At the r²SCAN shifted to the HSE06 gap level, F6 Li1 Na2 Tl1 (P21/c, no. 14) shows a refractive index at long wavelengths of 1.49, an electronic permittivity of 2.23, a refractive index at 589 nm of 1.51, a birefringence at long wavelengths of 0.017, a birefringence at 589 nm of 0.018 and a Abbe number of 49.
According to r²SCAN+rVV10 shifted to the HSE06 gap, CsNa2PuCl6 (R3) has a refractive index at long wavelengths of 1.61, an electronic permittivity of 2.59, a refractive index at 589 nm of 1.63, a birefringence at long wavelengths of 0.007, a birefringence at 589 nm of 0.008 and a Abbe number of 55.
At the r²SCAN+rVV10 shifted to the HSE06 gap level, C4H4BrCsN2O3 (P21/c, no. 14) shows a refractive index at long wavelengths of 1.68, an electronic permittivity of 2.84, a refractive index at 589 nm of 1.71, a birefringence at long wavelengths of 0.202, a birefringence at 589 nm of 0.217 and a Abbe number of 36.
According to r²SCAN shifted to the HSE06 gap, Fr3(B12H12)I (R-3m) has a refractive index at long wavelengths of 1.78, an electronic permittivity of 3.17, a refractive index at 589 nm of 1.81, a birefringence at long wavelengths of 0.005, a birefringence at 589 nm of 0.006 and a Abbe number of 38.
At the r²SCAN+rVV10 shifted to the HSE06 gap level, C21H14ClFO2 (P-1, no. 2) shows a refractive index at long wavelengths of 1.87, an electronic permittivity of 3.51, a refractive index at 589 nm of 1.99, a birefringence at long wavelengths of 0.532, a birefringence at 589 nm of 0.710 and a Abbe number of 8.1.
According to r²SCAN+rVV10 shifted to the HSE06 gap, C16H48Si8 (P-1) has a refractive index at long wavelengths of 1.73, an electronic permittivity of 2.99, a refractive index at 589 nm of 1.77, a birefringence at long wavelengths of 0.056, a birefringence at 589 nm of 0.070 and a Abbe number of 27.
According to r²SCAN shifted to the HSE06 gap, Ca1 O6 Pt1 Te1 (P-31c, no. 163) has a refractive index at long wavelengths of 2.04, an electronic permittivity of 4.16, a refractive index at 589 nm of 2.09, a birefringence at long wavelengths of 0.184, a birefringence at 589 nm of 0.208 and a Abbe number of 28.
According to r²SCAN shifted to the HSE06 gap, Cu1 Np1 O8 Sc2 (C2/m, no. 12) (remark: Its Cu is formally divalent, but has no moment here. Opposed spins weren't tried, and may lie lower and have a far wider gap, so this state and its values may be false) has a refractive index at long wavelengths of 2.36, an electronic permittivity of 5.55, a refractive index at 589 nm of 2.56, a birefringence at long wavelengths of 0.400, a birefringence at 589 nm of 0.513 and an onset of direct absorption at 1 per μm of 2.65 eV.
According to r²SCAN shifted to the HSE06 gap, kesterite Ag2ZnSiSe4 has a refractive index at long wavelengths of 2.58, an electronic permittivity of 6.66, a refractive index at 589 nm of 2.88, a birefringence at long wavelengths of 0.056, a birefringence at 589 nm of 0.035 and an onset of direct absorption at 1 per μm of 2.12 eV.
At the r²SCAN shifted to the HSE06 gap level, O14 P2 Pb3 W1 Zn3 (P321, no. 150) shows a refractive index at long wavelengths of 2.00, an electronic permittivity of 4.01, a refractive index at 589 nm of 2.06, a birefringence at long wavelengths of 0.020, a birefringence at 589 nm of 0.026 and a Abbe number of 25.
According to r²SCAN+U shifted to the HSE06 gap, Li3CuNi2O6 (C2/m) has a refractive index at long wavelengths of 2.47, an electronic permittivity of 6.10, a refractive index at 589 nm of 2.83, a birefringence at long wavelengths of 0.359, a birefringence at 589 nm of 0.411 and an onset of direct absorption at 1 per μm of 2.35 eV.
According to r²SCAN shifted to the HSE06 gap, Ga1 Mo1 O6 Rh1 (P42nm, no. 102) has a refractive index at long wavelengths of 2.88, an electronic permittivity of 8.30, a refractive index at 589 nm of 3.45, a birefringence at long wavelengths of 0.043, a birefringence at 589 nm of 0.015 and an onset of direct absorption at 1 per μm of 1.60 eV.
According to r²SCAN+rVV10 shifted to the HSE06 gap, Hf1 S4 Tl4 (P-1, no. 2) has a refractive index at long wavelengths of 3.00, an electronic permittivity of 9.02, a refractive index at 589 nm of 3.48, a birefringence at long wavelengths of 0.069, a birefringence at 589 nm of 0.103 and an onset of direct absorption at 1 per μm of 2.33 eV.
At the r²SCAN+rVV10 shifted to the HSE06 gap level, B2 Br8 Na1 Rb1 (R-3, no. 148) shows a refractive index at long wavelengths of 1.80, an electronic permittivity of 3.24, a refractive index at 589 nm of 1.83, a birefringence at long wavelengths of 0.010, a birefringence at 589 nm of 0.011 and a Abbe number of 38.
At the r²SCAN shifted to the HSE06 gap level, Cm2SiO4(CO3) (P-1, no. 2) shows a refractive index at long wavelengths of 1.84, an electronic permittivity of 3.38, a refractive index at 589 nm of 1.86, a birefringence at long wavelengths of 0.078, a birefringence at 589 nm of 0.081 and a Abbe number of 63.
At the r²SCAN+U shifted to the HSE06 gap level, Fe1 Mg1 Np1 O6 (P-31c, no. 163) shows a refractive index at long wavelengths of 2.37, an electronic permittivity of 5.62, a refractive index at 589 nm of 2.52, a birefringence at long wavelengths of 0.099, a birefringence at 589 nm of 0.109 and an onset of direct absorption at 1 per μm of 2.70 eV.
At the r²SCAN+rVV10 shifted to the HSE06 gap level, Cl4 Fr5 H1 (Immm, no. 71) shows a refractive index at long wavelengths of 1.65, an electronic permittivity of 2.71, a refractive index at 589 nm of 1.67, a birefringence at long wavelengths of 0.005, a birefringence at 589 nm of 0.008 and a Abbe number of 32.
At the r²SCAN+U+rVV10 shifted to the HSE06 gap level, Cl6 K1 Rb2 Ti1 (Immm, no. 71) shows a refractive index at long wavelengths of 1.66, an electronic permittivity of 2.76, a refractive index at 589 nm of 1.69, a birefringence at long wavelengths of 0.014, a birefringence at 589 nm of 0.016 and an onset of direct absorption at 1 per μm of 2.90 eV.
According to r²SCAN+rVV10 shifted to the HSE06 gap, Ba(OH)Br·2H2O (P4/nmm, no. 129) has a refractive index at long wavelengths of 1.70, an electronic permittivity of 2.88, a refractive index at 589 nm of 1.72, a birefringence at long wavelengths of 0.025, a birefringence at 589 nm of 0.028 and a Abbe number of 49.
According to r²SCAN+rVV10 shifted to the HSE06 gap, P4 Si1 Sr4 (P42/nmc, no. 137) has a refractive index at long wavelengths of 2.77, an electronic permittivity of 7.65, a refractive index at 589 nm of 3.39, a birefringence at long wavelengths of 0.062, a birefringence at 589 nm of 0.206 and an onset of direct absorption at 1 per μm of 1.71 eV.
At the r²SCAN+rVV10 shifted to the HSE06 gap level, C10H26O6P2Sn (P-1, no. 2) shows a refractive index at long wavelengths of 1.59, an electronic permittivity of 2.54, a refractive index at 589 nm of 1.61, a birefringence at long wavelengths of 0.045, a birefringence at 589 nm of 0.049 and a Abbe number of 56.
At the r²SCAN+U shifted to the HSE06 gap level, LiCaVF6 (P312) shows a refractive index at long wavelengths of 1.47, an electronic permittivity of 2.15, a refractive index at 589 nm of 1.48, a birefringence at long wavelengths of 0.012, a birefringence at 589 nm of 0.013 and a Abbe number of 80.
According to r²SCAN+rVV10 shifted to the HSE06 gap, C22H26Cl2N6Pd (P-1, no. 2) has a refractive index at long wavelengths of 1.80, an electronic permittivity of 3.23, a refractive index at 589 nm of 1.85, a birefringence at long wavelengths of 0.304, a birefringence at 589 nm of 0.352 and a Abbe number of 23.
According to r²SCAN shifted to the HSE06 gap, Ba1 Mg2 O3 (Immm, no. 71) has a refractive index at long wavelengths of 1.83, an electronic permittivity of 3.35, a refractive index at 589 nm of 1.86, a birefringence at long wavelengths of 0.034, a birefringence at 589 nm of 0.037 and a Abbe number of 43.